Computed values

formula, space group, case, theory, remark, result
y-O7Si2Y2, -, "point defect H_{O} (site 5 of 5), 1/28 substitution", AK13, -, net spin magnetisation per cell 0.999 Bohr magnetons; maximum site-projected spin moment 0.175 Bohr magnetons
rutile NiF2, P42/mnm, "O substituting for F, 1 in 16", r2SCAN+rVV10, -, net spin magnetisation per cell 1 Bohr magnetons; maximum site-projected spin moment 1.807 Bohr magnetons
cubic Ba2FeO6Ru, #225, "point defect N_{O}, 1/24 substitution", HSE, "not the ground state; doubtful: the cells may be in different spin or electronic states, so their differences needn't come from the stated change", net spin magnetisation per cell 18.3 Bohr magnetons
CrAl, Pnma, "neutral Cr vacancy (next to 10 Al and 4 Cr), 32-atom cell", GGA-PBEsol, doubtful, net spin magnetisation per cell 2.037 Bohr magnetons; maximum site-projected spin moment 1.462 Bohr magnetons
orthorhombic InO3Y, #62, "point defect Ti_{In}, 1/8 substitution", GGA-PBEsol, -, net spin magnetisation per cell 0.926 Bohr magnetons; maximum site-projected spin moment 0.564 Bohr magnetons
orthorhombic ordered BaSe0.25Te0.75, #47, "point defect Sb_{Te} (site 2 of 2), 1/12 substitution", optB88-vdW, -, net spin magnetisation per cell 0.999 Bohr magnetons; maximum site-projected spin moment 0.239 Bohr magnetons
M'-LuO4Ta, #13, "point defect Te_{Lu}, 1/4 substitution", AM05+SOC, "doubtful: the moment doesn't fit the electron count, so bands are partly filled on this k-mesh", net spin magnetisation per cell 0.759 Bohr magnetons; maximum site-projected spin moment 0.233 Bohr magnetons; largest single-atom μ_orb (magnitude) 0.027 Bohr magnetons
β-HgS, -, "point defect Zr_{Hg}, 12.5% Zr doping", CAM-B3LYP, "doubtful: a missing or small moment may come from starting with too little spin, or none", net spin magnetisation per cell 0.000 Bohr magnetons; maximum site-projected spin moment 0.000 Bohr magnetons
rhombohedral O9Te4, #148, "point defect Zr_{Te} (6-fold site), 1/8 substitution", r²SCAN, -, net spin magnetisation per cell 2 Bohr magnetons; maximum site-projected spin moment 0.157 Bohr magnetons
rhombohedral AuCuF6, #148, "point defect Zn_{Au}, 1/4 substitution", LAK, "doubtful: a missing or small moment may come from starting with too little spin, or none", net spin magnetisation per cell 0.001 Bohr magnetons; maximum site-projected spin moment 0.001 Bohr magnetons
O3SnTi, -, "point defect V_{Ti}^{0} in a sheet, calculated in a cell of 30 atoms", r²SCAN, -, net spin magnetisation per cell 2 Bohr magnetons; maximum site-projected spin moment 0.326 Bohr magnetons
orthorhombic Se4SnSr2, #40, "point defect Bi_{Se} (4-fold site), 1/16 substitution", BLYP, -, net spin magnetisation per cell 1 Bohr magnetons; maximum site-projected spin moment 0.391 Bohr magnetons
tetragonal HfO2, -, "point defect Cr_{Hf}, 1/8 substitution", SCAN, -, net spin magnetisation per cell 2 Bohr magnetons; maximum site-projected spin moment 1.893 Bohr magnetons
olivine-type CoO4P, -, "point defect Ir_{Co}, 1/8 substitution", HSE, not the ground state, net spin magnetisation per cell 28 Bohr magnetons; maximum site-projected spin moment 3.183 Bohr magnetons
rhombohedral As2Cs2HgK2, #166, "point defect V_{Cs}^{0}, calculated in a cell of 28 atoms", vdW-DF-cx, doubtful, net spin magnetisation per cell 0.008 Bohr magnetons; maximum site-projected spin moment 0.001 Bohr magnetons
cubic Mo2O7Y2, #227, "point defect Cr_{Mo}, 1/8 substitution", HSE12s, -, net spin magnetisation per cell 16 Bohr magnetons; maximum site-projected spin moment 2.708 Bohr magnetons
monoclinic BiInO4, #13, "point defect Zn_{In}, 1/4 substitution", rev-vdW-DF2, -, net spin magnetisation per cell 1.074 Bohr magnetons; maximum site-projected spin moment 0.366 Bohr magnetons
orthorhombic AlNO2Zn2, #36, "point defect Pb_{Al}, 1/6 substitution", AM05, doubtful, net spin magnetisation per cell 0.339 Bohr magnetons; maximum site-projected spin moment 0.062 Bohr magnetons
trigonal Al4BGaN6, #143, "point defect O_{N} (site 1 of 4), 1/18 substitution", GAM, -, net spin magnetisation per cell 1 Bohr magnetons; maximum site-projected spin moment 0.174 Bohr magnetons
Mg2HfTi3O10, Cm, "neutral Ti vacancy (site 3 of 3), 48-atom cell", r²SCAN, -, net spin magnetisation per cell 0.000 Bohr magnetons; maximum site-projected spin moment 0.738 Bohr magnetons
tetragonal AgAuH6Rb2, #139, "point defect V_{Ag}^{0}, calculated in a cell of 40 atoms", r2SCAN+D3(BJ), -, net spin magnetisation per cell 1 Bohr magnetons; maximum site-projected spin moment 0.138 Bohr magnetons
orthorhombic Ag2FeGeSe4, #31, "point defect V_{Se}^{0} (site 3 of 3), calculated in a cell of 32 atoms", TM, -, net spin magnetisation per cell 0.000 Bohr magnetons; maximum site-projected spin moment 3.171 Bohr magnetons
tetragonal CuMnSe2Tl, #119, "point defect V_{Se}^{0}, calculated in a cell of 25 atoms", GGA-PBEsol, "not the ground state; doubtful: the moment doesn't fit the electron count, so bands are partly filled on this k-mesh", net spin magnetisation per cell 23.15 Bohr magnetons; maximum site-projected spin moment 3.985 Bohr magnetons
monoclinic Cl2I4Rb2Th, #12, "point defect V_{I}^{0}, calculated in a cell of 36 atoms", GGA-PBEsol, -, net spin magnetisation per cell 1 Bohr magnetons; maximum site-projected spin moment 0.286 Bohr magnetons